MoSnO4 (space group I41/a) by hybrid DFT (HSE06) => computed minimum vertical gap between the valence and conduction bands 2.65 eV
Li4O2H2Se (space group C2/m) by r2SCAN+D4 => formation energy from the elements -1.51 eV per atom
CaMgGaN (space group Pmmn) by r2SCAN+rVV10 => formation energy from the elements -0.71 eV per atom
InNaGeTe4 (space group I-4) by hybrid DFT (HSE06) => computed VBM–CBM gap 1.57 eV
NbSCl (space group P63mc) by vdW-DF-cx => magnetization M 0.00 Bohr magnetons per atom
IOF3 (space group P212121) by r2SCAN+rVV10 => formation energy from the elements -1.33 eV per atom
Nb5B8F2 (space group Immm) by DFT (r2SCAN) => net transport spin polarization along the majority-spin direction 0.0 %
CdCu4SeI4 (space group I-4m2) by derived from a calculation of effective masses (r2SCAN on HSE06+D3's structure, without spin-orbit coupling) => average in-plane hole effective mass (r2SCAN) 0.63 m₀
HgRbSeBr (space group C2221) by r2SCAN+rVV10 => magnetization M 0.00 Bohr magnetons per atom
Ti2Sc3N5 (space group I4/mmm) by DFT (r2SCAN) => phonon-limited electrical resistivity at 300 K in the lowest-resistivity direction 40.42 μΩ·cm, maximum-to-minimum directional resistivity ratio 3.21, phonon-limited resistivity at 77 K from the Ziman formula (r2SCAN) 7.07 μΩ·cm, phonon-limited temperature coefficient of resistivity α (r2SCAN, 300 K) 0.398 % per K, r2SCAN Drude scattering time τ at 300 K 6.0 fs, plasma energy ħω_p (r2SCAN) 3.93 eV
InK2CsP2 (space group Ibam) by r2SCAN+rVV10 => D_calc 3.18 g/cc, ΔE vs. competing phases 54 meV per atom, E_coh 2.56 eV per atom
UTiB4 (space group P6/mmm) by DFT (r2SCAN) (remark: the magnetic order is undecided) => magnetization M 0.18 Bohr magnetons per atom
Pd2Ba2Ge (space group Fdd2) by DFT (r2SCAN) => mean atomic volume 26.3 Å3/atom
TlPdKP2 (space group Cmcm) by r2SCAN+rVV10 => mean atomic volume 24.7 Å3/atom
Ru2Ca2Si (space group Immm) by DFT (r2SCAN) => avg. imaginary dielectric constant from band-to-band transitions (800–2500 nm) 31.7, ⟨σ_abs⟩/V over the 700–1350 nm band for a small sphere in H₂O 4.3 μm² per μm³, ⟨σ_abs⟩/V over the 400–700 nm band for a small sphere in H₂O 16.7 μm² per μm³
AlCuP4 (space group P43) by DFT (r2SCAN) => mean atomic volume 18.9 Å3/atom
Au3Ag5S4 (space group R-3m) by DFT (r2SCAN) (remark: without LO-TO splitting) => highest optical phonon frequency at Γ 367 cm⁻¹
Ir4YSr (space group F-43m) by DFT (r2SCAN) => computed VBM–CBM gap 0.00 eV
MoLiRb5O6 (space group P-4m2), no spin by DFT (r2SCAN) => computed VBM–CBM gap 0.82 eV
TiGa2ZnN4 (space group P3m1) by DFT (r2SCAN) => mean atomic volume 11.0 Å3/atom
scheelite-type Mo2YLiO8 (space group I-4) by r2SCAN+U => formation energy from the elements -2.52 eV per atom
Ba2LaN2Cl (space group Pc), start: r²SCAN by GW (G0W0@r2SCAN) => computed VBM–CBM gap 2.15 eV
ZrCl2 (space group P63/mmc) by HSE06+D3 => computed minimum vertical gap between the valence and conduction bands 2.11 eV, D_calc 4.40 g/cc, ΔE vs. competing phases -110 meV per atom
NaCd4As3 (space group R-3m) by DFT (r2SCAN) => computed VBM–CBM gap 0.00 eV
BeCo2YSi (space group P4/mmm) by DFT-PBEsol => logarithmically averaged phonon energy ħω_log 23.5 meV, product λ⟨ω²⟩ of EPC constant and mean square phonon frequency 280 meV²
LiSbS2 (space group C2/c) by hybrid DFT (HSE06) => computed minimum vertical gap between the valence and conduction bands 1.00 eV
Li3CuO2 (space group Ibam) by DFT (r2SCAN) => formation energy from the elements -1.62 eV per atom
AlOBr (space group Pmmn) by hybrid DFT (HSE06) => computed minimum vertical gap between the valence and conduction bands 5.85 eV
GaTc3Th2 (space group Cmcm) by linear response in r2SCAN => λ_e-ph 0.89
RhNbGe (space group Pnma) by DFT (r2SCAN) => formation energy from the elements -0.67 eV per atom
CuRhLi2 (space group P-6m2) by DFT (r2SCAN) => mean atomic volume 12.9 Å3/atom
Cu11Mg4Ba3 (space group P-3m1) by DFT (r2SCAN) => mean atomic volume 23.5 Å3/atom